## 4H-SiC, Y_Si center, 2a site, CN = 4 (C), d_avg = 1.88 Å
DD-RSH-CAM results
distance between Y and its nearest neighbor C in the +1 charge state: 2.21 Å
yttrium displacement from the lattice site in the +1 charge state: 0.23 Å
distance between Y and its nearest neighbor C in the 0 charge state: 2.20 Å
yttrium displacement from the lattice site in the 0 charge state: 0.20 Å
distance between Y and its nearest neighbor C in the -1 charge state: 2.20 Å
yttrium displacement from the lattice site in the -1 charge state: 0.08 Å

## cubic C (Fd-3m), Y_C center
r²SCAN results
distance between Y and its nearest neighbor C in the -1 charge state: 1.94 Å
yttrium displacement from the lattice site in the -1 charge state: 0.11 Å